Calculated properties

Q: What does BLYP give for SrPdAs(11-20) surface [#194] (8.5 Å thick film)?
A: The work function Φ is 3.5 eV.

Task: estimate the MS1 result for the (101) surface of Co2CuAl3 [P4/mmm] (8.1 Å film) (remark: doubtful: the cells may be in different spin or electronic states, so their differences needn't come from the stated change).
Answer: work function Φ 4.3 eV

Task: estimate the PBEsol result for YCoGe2(001) surface [#63] (4.1 Å thick film).
Answer: work function Φ 4.1 eV

Task: estimate the optPBE-vdW result for VPd6Cu5(010) surface [#65] (5.8 Å thick film).
Answer: work function Φ 4.9 eV

Task: estimate the N12 result for SrMgAg2In2(10-10) surface [#164] (12.3 Å thick film).
Answer: work function Φ 3.8 eV

Task: estimate the r2SCAN result for orthorhombic SrNbO3(100) surface (8.5 Å thick film).
Answer: work function Φ 2.8 eV

Task: estimate the r2SCAN result for AgCrTe2(10-10) surface [#166] (3.4 Å thick film).
Answer: work function Φ 5.1 eV

Q: What does LDA give for Si substituting for Ge in a sheet of TaGeTe4 (1 in 6) (remark: doubtful: the cells may differ in a second way, such as a distortion that only some of them made, so their differences needn't come from the stated change)?
A: The work function Φ is 4.7 eV.

Q: What does r2SCAN+SOC give for the (10-10) surface of TiPo [P63/mmc] (12.9 Å film)?
A: The work function Φ is 3.8 eV.

Q: What does PBEsol give for Fe2Ir(100) surface [#12] (12.5 Å thick film)?
A: The work function Φ is 4.6 eV.

Q: What does LDA give for L12 Cu3Zn(111) surface (4.2 Å thick film) (remark: doubtful)?
A: The work function Φ is 4.8 eV.

Q: What does HSE12s give for the (100) surface of Y4BiTe3 [I4/mmm] (12.2 Å film)?
A: The work function Φ is 3.2 eV.

Task: estimate the r2SCAN result for the (110) surface of Ti2Pd2GaSb [I-42d] (6.4 Å film).
Answer: work function Φ 4.2 eV

Task: estimate the WC result for La2PdAgGe2(11-20) surface [#187] (8.8 Å thick film).
Answer: work function Φ 3.6 eV

Q: What does PBEsol give for LaC8(10-11) surface [#191] (12.7 Å thick film)?
A: The work function Φ is 2.1 eV.

Task: estimate the r2SCAN result for bromine on the tellurium site (BrTe) (site 4 of 4) in a sheet of ZrTiSe2Te2 (sublattice concentration 1/12).
Answer: work function Φ 5.0 eV